Calculations on Zr2NiPd (Amm2) with r²SCAN yield a volume of 17.9 Å³ per atom.
With r²SCAN, we obtain for Rb2HgPb (Cmcm) an electron effective mass of 0.63 electron masses.
With r²SCAN, we obtain for HfMnAl5 (P4/mmm) a resistivity times mean free path along worst axis of 40.1 ×10⁻¹⁶ Ω m².
Calculations on MgAu5Zn2 (Fmm2) with r²SCAN yield a calculated band gap of 0.00 eV.
With r²SCAN, we obtain for BaVNiP2 (I-4m2) a shear modulus of 44.7 GPa, a Young's modulus of 113 GPa, a Poisson ratio of 0.26, a density of 5.27 g/cm³, a hydrostatic bulk modulus of 77.6 GPa and a universal anisotropy index of 0.30.
Calculations on Na2CaHfH8 (I-4) with r2SCAN shifted to the HSE06 gap yield an onset of direct absorption at 1 per μm of 4.11 eV, a calculated onset above band gap of 0.61 eV, an onset of direct absorption at 10 per μm of 4.29 eV, a direct absorption at 589 nm of 0.00 per μm and an efficiency of an ideal solar cell 0.5 μm thick by direct absorption of 0.0 %.
Calculations on CaAcAsTe (R3m) with r2SCAN+rVV10 yield a hole mass (in the ab plane) of 0.80 m_e and a hole mass (along c) of 0.66 m_e.
With r²SCAN, we obtain for Sr3Pd4As4 (Pmmm) a permittivity at 633 nm (ε1) of 1.6 and a permittivity at 633 nm (ε2) of 10.
Calculations on Cs2RbNpF8 (I-4m2) with r²SCAN yield a sizes of spin moments (with spin-orbit coupling, Np) of 1.68 μB and a net spin moment (with spin-orbit coupling) of 1.88 μB per formula unit.
With r2SCAN+U, we obtain for UPuCl6 (R-3) a site moments (U) of 2.70 μB and a site moments (Pu) of 4.75 μB.
Calculations on BaSiF6 (R-3m) with r²SCAN yield a nearest neighbours (Si–F) of 1.69 Å and a nearest neighbours (Ba–F) of 2.90 Å.
Calculations on CaEuFeNbO6 (F-43m) with r2SCAN+U yield a mean Bader charge (Ca) of 1.66 e, a mean Bader charge (Eu) of 1.74 e, a mean Bader charge (Fe) of 1.92 e, a mean Bader charge (Nb) of 2.82 e and a mean Bader charge (O) of -1.36 e.
With HSE, we obtain for C6H7ClO4S (P212121) a calculated band gap of 5.45 eV.
Calculations on SRO214 (Sr2RuO4) (I41/acd) with r²SCAN yield an electrons per atom (filled shells, Ru 4d) of 5.9, a band centre from the Fermi level (filled shells, Ru 4d) of -3.96 eV, an electrons per atom (filled shells, O 2p) of 5.1 and a band centre from the Fermi level (filled shells, O 2p) of -3.84 eV.
Calculations on Fe4IrGa (P4/mmm) with r²SCAN yield a reflectance (450 nm) of 55 %, a reflectance (550 nm) of 55 %, a reflectance (633 nm) of 57 % and a reflectance (650 nm) of 57 %.
With HSE, we obtain for Li2CePuCl8 (P2/m) a sizes of the largest moments within atomic spheres (Pu) of 4.70 μB and a sizes of the largest moments within atomic spheres (Ce) of 0.98 μB.
Calculations on C13H15NOS2 (P21) with r2SCAN+rVV10 yield an electrons per atom (filled shells, C 2p) of 2.8, a band centre from the valence band top (filled shells, C 2p) of -4.79 eV, an electrons per atom (filled shells, H 1s) of 0.7, a band centre from the valence band top (filled shells, H 1s) of -5.27 eV, an electrons per atom (filled shells, O 2p) of 4.6 and a band centre from the valence band top (filled shells, O 2p) of -3.41 eV.
Calculations on MnTi3Sn2(PO4)6 (R3) with HSE yield a sizes of the largest moments within atomic spheres (Mn) of 4.19 μB.
Calculations on Sr2CuZn3Sn4 (P-4m2) with r²SCAN yield a quadrupole coupling size (Cu) of 7.41 MHz and a highest NQR line (Cu) of 3.71 MHz.
With r2SCAN+rVV10 shifted to the HSE06 gap, we obtain for LiCa2LaTe4 (P2/m) a refractive index at long wavelengths of 2.59, an electronic permittivity of 6.70, a refractive index at 589 nm of 2.89, a birefringence at long wavelengths of 0.069, a birefringence at 589 nm of 0.082 and an onset of direct absorption at 1 per μm of 2.54 eV.
Calculations on FeSbO2F2 (C2/c) with r2SCAN+U yield a largest spin moment within a sphere of 4.03 μB and a best other order less best altermagnet of -4.7 meV per magnetic atom.
With r²SCAN, we obtain for Mg4PdGa3 (P4/mmm) an absorption of a small sphere in water (400 to 700 nm) of 14 μm²/μm³ and an absorption of a small sphere in water (700 to 1350 nm) of 1.3 μm²/μm³.
With HSE, we obtain for Ag7ScF12 (R-3) a calculated band gap of 0.00 eV.
With r²SCAN, we obtain for rock-salt ZrC (Fm-3m) an electrons per atom (filled shells, Zr 4d) of 2.7, an electrons per atom (filled shells, C 2p) of 3.3 and a band centre from the Fermi level (filled shells, C 2p) of -2.57 eV.